Simulation summary

NdCuAl3 (I4mm) | r²SCAN | density of states within about 0.2 eV of the Fermi level: 0.501 states/eV per atom | spin polarisation near the Fermi level: 38.17 % | largest spin moment on one atom: 2.800 μB
TmHg (Pm-3m), (110) surface, 5.2 Å film | PBEsol | density of states within about 0.2 eV of the Fermi level: 5.000 states/eV per atom | spin polarisation near the Fermi level: -85.07 % | largest spin moment on one atom: 1.208 μB
Hf4TaN4 (I4/m), (001) facet, 6.8 Å thick | HSE06 | density of states within about 0.2 eV of the Fermi level: 0.334 states/eV per atom
TaPtZn2 (P4mm) | r2SCAN+rVV10+SOC | density of states within about 0.2 eV of the Fermi level: 0.275 states/eV per atom | mean Fermi velocity: 6.100 10⁵ m/s
BaCa2Au2 (Cmc2_1), (110) facet, 8.3 Å thick | HSE03+SOC (remark: doubtful) | density of states within about 0.2 eV of the Fermi level: 0.680 states/eV per atom
ZrTaCoSi2 (I-4m2), (100) facet, 5.7 Å thick | PBEsol | density of states within about 0.2 eV of the Fermi level: 0.883 states/eV per atom | largest spin moment on one atom: 0.000 μB
U2Co2In (P4/mbm), (100) facet, 3.7 Å thick | HSE06 | density of states within about 0.2 eV of the Fermi level: 0.855 states/eV per atom
PdNiCu4 (P4/mmm), (101) facet, 10.2 Å thick | WC | density of states within about 0.2 eV of the Fermi level: 0.600 states/eV per atom
WNi3Zn2 (P4/mmm), (110) facet, 5.6 Å thick | r²SCAN | density of states within about 0.2 eV of the Fermi level: 0.643 states/eV per atom
CaPdGa2Ge (I4mm) | r²SCAN | density of states within about 0.2 eV of the Fermi level: 0.292 states/eV per atom
Ti2CSb (P6_3/mmc), (10-10) facet, 8.3 Å thick | r2SCAN+SOC | density of states within about 0.2 eV of the Fermi level: 0.935 states/eV per atom
L21 ScNi2Ga, (110) facet, 6.3 Å thick | r²SCAN | density of states within about 0.2 eV of the Fermi level: 0.658 states/eV per atom
Sr3Au4Al2 (C2/m), (010) facet, 6.9 Å thick | r²SCAN | density of states within about 0.2 eV of the Fermi level: 0.576 states/eV per atom
ScZrIn, (100)-cut slab, ca. 8 Å thick, outermost indium exchanged for lead | HSE06 (remark: doubtful) | density of states within about 0.2 eV of the Fermi level: 0.737 states/eV per atom
YAlSi (P-62m), (10-10) facet, 12.1 Å thick | r2SCAN+SOC | density of states within about 0.2 eV of the Fermi level: 0.581 states/eV per atom
SrMgPtGa2 (Imm2), (100) facet, 4.4 Å thick | PBEsol (remark: doubtful) | density of states within about 0.2 eV of the Fermi level: 0.620 states/eV per atom